DFT results

polar orthorhombic hafnium oxide (#29), complex of a Ti atom occupying a Hf lattice site and a N atom occupying an O lattice site, most stable configuration of each charge state; HSE (remark: not checked against measurements); ΔE^f (q = +3, EF = Ev, hydrostatic, ΔV/V0 = -1.5%): 17 meV; ΔE^f (q = +3, EF = Ev, hydrostatic, ΔV/V0 = +1.5%): -41 meV; ΔE_form (-2% biaxial strain, (001) plane, q = +3, EF at VBM): 45 meV; ΔE_form (+2% biaxial strain, (001) plane, q = +3, EF at VBM): -102 meV; ΔE^f (q = +3, EF = Ev, σ ∥ [100], ε = -1%): 21 meV; ΔE^f (q = +3, EF = Ev, σ ∥ [100], ε = +1%): -28 meV
InGaZnO4 (P2/m), Zn on In's site, with its cations ordered, in its lowest form at each charge; HSE (remark: not checked against measurements); ΔE^f (q = -1, EF = Ev, hydrostatic, ΔV/V0 = -1.5%): -78 meV; ΔE^f (q = -1, EF = Ev, hydrostatic, ΔV/V0 = +1.5%): 71 meV; ΔE_form (-2% biaxial strain, (001) plane, q = -1, EF at VBM): -106 meV; ΔE_form (+2% biaxial strain, (001) plane, q = -1, EF at VBM): 32 meV; ΔE^f (q = -1, EF = Ev, σ ∥ [100], ε = -1%): -28 meV; ΔE^f (q = -1, EF = Ev, σ ∥ [100], ε = +1%): 24 meV
α-quartz silica, Ag interstitial defect, most stable configuration of each charge state; HSE (remark: a doubtful state; not checked against measurements); ΔE^f (q = -1, EF = Ev, hydrostatic, ΔV/V0 = -1.5%): 152 meV; ΔE^f (q = -1, EF = Ev, hydrostatic, ΔV/V0 = +1.5%): -156 meV; ΔE_form (-2% biaxial strain, (001) plane, q = -1, EF at VBM): 383 meV; E_form(ε = -1%) − E_form(ε = 0), uniaxial σ ∥ [100], q = -1, EF = EV, lowest-energy orientation: 38 meV; E_form(ε = +1%) − E_form(ε = 0), uniaxial σ ∥ [100], q = -1, EF = EV, lowest-energy orientation: -143 meV
hexagonal La2O3 (P-3m1), N on O's site next to interstitial H, in its lowest form at each charge; HSE (remark: not checked against measurements); ΔEf (q = 0) at a hydrostatic volume change ΔV/V0 = -1.5%: 63 meV; ΔEf (q = 0) at a hydrostatic volume change ΔV/V0 = +1.5%: -62 meV; formation energy at -2% (001) biaxial strain relative to the unstrained crystal, q = 0: 129 meV; formation energy at +2% (001) biaxial strain relative to the unstrained crystal, q = 0: -130 meV; change in defect formation energy at -1% strain under uniaxial stress along [100], charge state 0: 10 meV; change in defect formation energy at +1% strain under uniaxial stress along [100], charge state 0: -12 meV
monoclinic gallium oxide, Te atom occupying an O lattice site, most stable configuration of each charge state; HSE (remark: not checked against measurements); ΔEf (q = 0) at a hydrostatic volume change ΔV/V0 = -1.5%: 403 meV; ΔEf (q = 0) at a hydrostatic volume change ΔV/V0 = +1.5%: -393 meV; formation energy at -2% (001) biaxial strain relative to the unstrained crystal, q = 0: 551 meV; formation energy at +2% (001) biaxial strain relative to the unstrained crystal, q = 0: -542 meV; change in defect formation energy at -1% strain under uniaxial stress along [100], charge state 0: 54 meV; change in defect formation energy at +1% strain under uniaxial stress along [100], charge state 0: -56 meV
CsCl-type ruthenium aluminide, Sn atom occupying a Ru lattice site; GGA-PBEsol (remark: not checked against measurements); change in defect formation energy at -1.5% volumetric strain under hydrostatic deformation: 174 meV; change in defect formation energy at +1.5% volumetric strain under hydrostatic deformation: -172 meV; ΔEf at -2% biaxial strain in the (001) plane: 243 meV; ΔEf at +2% biaxial strain in the (001) plane: -235 meV; formation energy relative to the unstrained crystal at -1% strain under [100] uniaxial stress: 41 meV; formation energy relative to the unstrained crystal at +1% strain under [100] uniaxial stress: -41 meV
diamond cubic silicon, complex of a N interstitial defect and As on a lattice site, most stable configuration of each charge state; HSE; ΔEf (q = 0) at a hydrostatic volume change ΔV/V0 = -1.5%: 96 meV; ΔEf (q = 0) at a hydrostatic volume change ΔV/V0 = +1.5%: -96 meV; E_f(ε) − E_f(0) for charge state q = 0, biaxial strain ε = -2% in the (001) plane, most favorable orientation: 32 meV; E_f(ε) − E_f(0) for charge state q = 0, biaxial strain ε = +2% in the (001) plane, most favorable orientation: -236 meV; E_form(ε = -1%) − E_form(ε = 0), uniaxial σ ∥ [110], q = 0, lowest-energy orientation: -15 meV; E_form(ε = +1%) − E_form(ε = 0), uniaxial σ ∥ [110], q = 0, lowest-energy orientation: -102 meV
zinc-blende SiGe (F-43m), interstitial Mn, an ordered alloy, in its lowest form at each charge; HSE (remark: not checked against measurements); ΔE^f (q = +1, EF = Ev, hydrostatic, ΔV/V0 = -1.5%): 77 meV; ΔE^f (q = +1, EF = Ev, hydrostatic, ΔV/V0 = +1.5%): -74 meV; change in defect formation energy at -2% biaxial strain in the (001) plane, most favorable orientation, charge state +1, Fermi level at the VBM: 206 meV; change in defect formation energy at +2% biaxial strain in the (001) plane, most favorable orientation, charge state +1, Fermi level at the VBM: 15 meV; E_form(ε = -1%) − E_form(ε = 0), uniaxial σ ∥ [110], q = +1, EF = EV, lowest-energy orientation: 94 meV; E_form(ε = +1%) − E_form(ε = 0), uniaxial σ ∥ [110], q = +1, EF = EV, lowest-energy orientation: 3 meV
magnesium oxide (MgO) (#225), Au atom occupying a Mg lattice site, most stable configuration of each charge state; HSE (remark: the spin is unsure; the supercell may bias an open shell's anisotropy; not checked against measurements); ΔE^f (q = +1, EF = Ev, hydrostatic, ΔV/V0 = -1.5%): 119 meV; ΔE^f (q = +1, EF = Ev, hydrostatic, ΔV/V0 = +1.5%): -114 meV; change in defect formation energy at -2% biaxial strain in the (001) plane, most favorable orientation, charge state +1, Fermi level at the VBM: 291 meV; change in defect formation energy at +2% biaxial strain in the (001) plane, most favorable orientation, charge state +1, Fermi level at the VBM: -157 meV; E_form(ε = -1%) − E_form(ε = 0), uniaxial σ ∥ [110], q = +1, EF = EV, lowest-energy orientation: 84 meV; E_form(ε = +1%) − E_form(ε = 0), uniaxial σ ∥ [110], q = +1, EF = EV, lowest-energy orientation: -4 meV
θ-alumina, complex of an O-site vacancy and an Al-site vacancy, most stable configuration of each charge state; HSE (remark: the supercell may bias an open shell's anisotropy; not checked against measurements); ΔE^f (q = +1, EF = Ev, hydrostatic, ΔV/V0 = -1.5%): -24 meV; ΔE^f (q = +1, EF = Ev, hydrostatic, ΔV/V0 = +1.5%): 8 meV; ΔE_form (-2% biaxial strain, (001) plane, q = +1, EF at VBM): -180 meV; ΔE_form (+2% biaxial strain, (001) plane, q = +1, EF at VBM): 104 meV; ΔE^f (q = +1, EF = Ev, σ ∥ [100], ε = -1%): -2 meV; ΔE^f (q = +1, EF = Ev, σ ∥ [100], ε = +1%): 4 meV
4H-silicon carbide, C self-interstitial, most stable configuration of each charge state; HSE (remark: the spin is unsure; not checked against measurements); ΔEf (q = 0) at a hydrostatic volume change ΔV/V0 = -1.5%: 289 meV; ΔEf (q = 0) at a hydrostatic volume change ΔV/V0 = +1.5%: -281 meV; formation energy at -2% (001) biaxial strain relative to the unstrained crystal, q = 0: 704 meV; formation energy at +2% (001) biaxial strain relative to the unstrained crystal, q = 0: -721 meV; E_form(ε = -1%) − E_form(ε = 0), uniaxial σ ∥ [100], q = 0, lowest-energy orientation: 38 meV; E_form(ε = +1%) − E_form(ε = 0), uniaxial σ ∥ [100], q = 0, lowest-energy orientation: -198 meV
beta-silicon nitride (#176), complex of a P atom occupying a Si lattice site and a C atom occupying a N lattice site, most stable configuration of each charge state; HSE (remark: the supercell may bias an open shell's anisotropy; not checked against measurements); ΔE^f (q = +1, EF = Ev, hydrostatic, ΔV/V0 = -1.5%): 20 meV; ΔE^f (q = +1, EF = Ev, hydrostatic, ΔV/V0 = +1.5%): -21 meV; ΔE_form (-2% biaxial strain, (001) plane, q = +1, EF at VBM): 235 meV; ΔE_form (+2% biaxial strain, (001) plane, q = +1, EF at VBM): -247 meV; E_form(ε = -1%) − E_form(ε = 0), uniaxial σ ∥ [100], q = +1, EF = EV, lowest-energy orientation: 28 meV; E_form(ε = +1%) − E_form(ε = 0), uniaxial σ ∥ [100], q = +1, EF = EV, lowest-energy orientation: -48 meV
hexagonal gallium nitride, Ru interstitial defect, most stable configuration of each charge state; HSE (remark: not checked against measurements); ΔE^f (q = +2, EF = Ev, hydrostatic, ΔV/V0 = -1.5%): 248 meV; ΔE^f (q = +2, EF = Ev, hydrostatic, ΔV/V0 = +1.5%): -237 meV; ΔE_form (-2% biaxial strain, (001) plane, q = +2, EF at VBM): 806 meV; ΔE_form (+2% biaxial strain, (001) plane, q = +2, EF at VBM): -473 meV; E_form(ε = -1%) − E_form(ε = 0), uniaxial σ ∥ [100], q = +2, EF = EV, lowest-energy orientation: 208 meV; E_form(ε = +1%) − E_form(ε = 0), uniaxial σ ∥ [100], q = +2, EF = EV, lowest-energy orientation: -58 meV
zinc-blende boron arsenide, Co atom occupying a B lattice site, most stable configuration of each charge state; HSE (remark: not checked against measurements); ΔE^f (q = -1, EF = Ev, hydrostatic, ΔV/V0 = -1.5%): 178 meV; ΔE^f (q = -1, EF = Ev, hydrostatic, ΔV/V0 = +1.5%): -175 meV; change in defect formation energy at -2% biaxial strain in the (001) plane, most favorable orientation, charge state -1, Fermi level at the VBM: 237 meV; change in defect formation energy at +2% biaxial strain in the (001) plane, most favorable orientation, charge state -1, Fermi level at the VBM: -562 meV; E_form(ε = -1%) − E_form(ε = 0), uniaxial σ ∥ [110], q = -1, EF = EV, lowest-energy orientation: 16 meV; E_form(ε = +1%) − E_form(ε = 0), uniaxial σ ∥ [110], q = -1, EF = EV, lowest-energy orientation: -138 meV
zinc-blende gallium arsenide, complex of a H interstitial defect and an As-site vacancy, most stable configuration of each charge state; HSE; ΔEf (q = 0) at a hydrostatic volume change ΔV/V0 = -1.5%: -70 meV; ΔEf (q = 0) at a hydrostatic volume change ΔV/V0 = +1.5%: 53 meV; E_f(ε) − E_f(0) for charge state q = 0, biaxial strain ε = +2% in the (001) plane, most favorable orientation: -42 meV; E_form(ε = -1%) − E_form(ε = 0), uniaxial σ ∥ [110], q = 0, lowest-energy orientation: -143 meV; E_form(ε = +1%) − E_form(ε = 0), uniaxial σ ∥ [110], q = 0, lowest-energy orientation: -27 meV
w-aluminum nitride, complex of a Mg atom occupying an Al lattice site and a B atom occupying an Al lattice site, most stable configuration of each charge state; HSE (remark: not checked against measurements); ΔE^f (q = +1, EF = Ev, hydrostatic, ΔV/V0 = -1.5%): 26 meV; ΔE^f (q = +1, EF = Ev, hydrostatic, ΔV/V0 = +1.5%): -34 meV; ΔE_form (-2% biaxial strain, (001) plane, q = +1, EF at VBM): 2 meV; ΔE_form (+2% biaxial strain, (001) plane, q = +1, EF at VBM): -67 meV; E_form(ε = -1%) − E_form(ε = 0), uniaxial σ ∥ [100], q = +1, EF = EV, lowest-energy orientation: -61 meV; E_form(ε = +1%) − E_form(ε = 0), uniaxial σ ∥ [100], q = +1, EF = EV, lowest-energy orientation: -40 meV